crystal; space group; case; functional; result
V₂FeNiSn₂; I4̄2d; -; MACE-MPA-0 (machine-learned potential); "Voigt–Reuss–Hill shear modulus 34.14 GPa; E_Hill 93.89 GPa; C11 204.8 GPa; C12 85.19 GPa; C13 82.51 GPa; C33 217.1 GPa"
Ba₂CaS₃(100) surface; Immm; t_film = 8.6 Å; DFT-HSE06; theoretical lowest direct band-gap energy E_dir 3.128 eV
Mg₃In₂Ge₃N₈; P4̄; -; DFT-HSE06; "theoretical largest energy gap near the Fermi level 2.665 eV; theoretical ε(lowest unoccupied) − ε(highest occupied) 2.665 eV"
D022 VAl₃; -; Pd_V defect, substitution level 1/9; DFT-r2SCAN; "cell parameter a 3.768 angstrom; unit-cell edge length c 8.185 angstrom; average of the 12 shortest interatomic distances from the doping site 2.763 angstrom; volume change per atom 0.611 %"